compound; symmetry; lab value; method; remark; result
K2Fe2O(BO3)2; P321; -; r2SCAN+U; -; "first-order pressure coefficient of the electronic gap 4.4 meV/GPa; computed bandgap volume deformation potential αV -0.20 eV; computed direct-gap volume deformation potential aV -0.27 eV; d(log moment)/d(log volume) 0.04; incompressibility K 45.4 GPa"
copper molybdate-III; -; bulk modulus = 62 GPa (α, third-order Birch-Murnaghan fit, B' = 5.1, high-pressure powder XRD); r2SCAN; -; "first-order pressure coefficient of the electronic gap -71.0 meV/GPa; computed bandgap volume deformation potential αV 5.37 eV; d(log moment)/d(log volume) 0.12; incompressibility K 75.6 GPa"
Er3Cu3Sb4; I-43d; -; r2SCAN; 4f levels left out; "first-order pressure coefficient of the electronic gap -0.7 meV/GPa; computed bandgap volume deformation potential αV 0.06 eV; computed direct-gap volume deformation potential aV -0.61 eV; incompressibility K 85.8 GPa"
C6H6AgNO4; P21/c; -; r2SCAN+rVV10; -; "first-order pressure coefficient of the electronic gap -37.1 meV/GPa; computed bandgap volume deformation potential αV 0.80 eV; computed direct-gap volume deformation potential aV 0.79 eV; incompressibility K 21.6 GPa"
C11H15Cl2NO2; P21; -; r2SCAN+rVV10; -; "first-order pressure coefficient of the electronic gap -146 meV/GPa; computed bandgap volume deformation potential αV 1.56 eV; computed direct-gap volume deformation potential aV 1.56 eV; incompressibility K 10.7 GPa"
Y2FeSbO7; Imma; -; r2SCAN+U; -; "first-order pressure coefficient of the electronic gap 0.3 meV/GPa; computed bandgap volume deformation potential αV -0.05 eV; computed direct-gap volume deformation potential aV 0.34 eV; d(log moment)/d(log volume) 0.05; incompressibility K 188 GPa"
Na4InSbO6; C2; -; r2SCAN; -; "first-order pressure coefficient of the electronic gap 59.3 meV/GPa; computed bandgap volume deformation potential αV -5.20 eV; computed direct-gap volume deformation potential aV -5.28 eV; incompressibility K 87.6 GPa"
Sr4MoO6; C2/c; -; r2SCAN+U; -; "first-order pressure coefficient of the electronic gap -8.1 meV/GPa; computed bandgap volume deformation potential αV 0.81 eV; computed direct-gap volume deformation potential aV 0.70 eV; d(log moment)/d(log volume) 0.12; incompressibility K 101 GPa"
Ba2Zn(BO3)2; R-3m; -; r2SCAN; -; "first-order pressure coefficient of the electronic gap 52.5 meV/GPa; computed bandgap volume deformation potential αV -4.84 eV; computed direct-gap volume deformation potential aV -4.84 eV; incompressibility K 92.1 GPa"
kuznetsovite (Hg3(AsO4)Cl); -; -; r2SCAN; -; "first-order pressure coefficient of the electronic gap 40.1 meV/GPa; computed bandgap volume deformation potential αV -2.44 eV; computed direct-gap volume deformation potential aV -2.64 eV; incompressibility K 60.8 GPa"
C5H6N6S4; P-1; -; r2SCAN+rVV10; -; "first-order pressure coefficient of the electronic gap -122 meV/GPa; computed bandgap volume deformation potential αV 1.77 eV; computed direct-gap volume deformation potential aV 1.73 eV; incompressibility K 14.5 GPa"
CuFe2(PO4)3; R-3c; -; r2SCAN+U; -; "first-order pressure coefficient of the electronic gap 24.5 meV/GPa; computed bandgap volume deformation potential αV -3.26 eV; computed direct-gap volume deformation potential aV -1.76 eV; d(log moment)/d(log volume) -0.08; incompressibility K 133 GPa"